Calculated properties

the gas-phase reaction B(iPr)Cl2 → BHCl2 + propene was studied in PBE0-D3(BJ), where its size of the imaginary frequency along the reaction coordinate at the transition state equals 490 cm-1, its C-H distance of the breaking bond at the TS equals 1.727 Å, its B-C distance of the breaking bond at the TS equals 1.791 Å and its length of the incipient B-H bond at the first-order saddle point equals 1.234 Å.
the gas-phase reaction ZnF2 + NH3 → ZnF(NH2) + HF was studied in PBE0-D3(BJ), where its size of the imaginary frequency along the reaction coordinate at the transition state equals 291 cm-1, its N-H distance of the breaking bond at the TS equals 1.377 Å, its Zn-F distance of the breaking bond at the TS equals 2.214 Å, its length of the incipient F-H bond at the first-order saddle point equals 1.079 Å and its length of the incipient Zn-N bond at the first-order saddle point equals 1.880 Å.
Within PBE0-D3(BJ), the gas-phase reaction Se(iPr)2 → SeH(iPr) + propene is found to have a size of the imaginary frequency along the reaction coordinate at the transition state of 555 cm-1, a C-H distance of the breaking bond at the TS of 1.277 Å, a Se-C distance of the breaking bond at the TS of 2.790 Å and a length of the incipient Se-H bond at the first-order saddle point of 1.821 Å.
Within PBE0-D3(BJ), the gas-phase reaction SiH2I2 + H2O → SiHI2(OH) + H2 is found to have a size of the imaginary frequency along the reaction coordinate at the transition state of 1380 cm-1, an O-H distance of the breaking bond at the TS of 1.139 Å, a Si-H distance of the breaking bond at the TS of 1.699 Å, a R(H-H) at the transition state, bond formation of 1.135 Å and a length of the incipient Si-O bond at the first-order saddle point of 1.803 Å.